Calculated properties

Ga1 Hg2 K1 Se4 (I-4) | r2SCAN | V/N 30.5 Å3/atom
Al1 Ga1 Li2 O4 (I-4) | HSEsol | V/N 10.2 Å3/atom
HfMo2N2 (Immm) | PBEsol | V/N 11.8 Å3/atom
Ni3Sn2Pb (R32) | r2SCAN | V/N 17.6 Å3/atom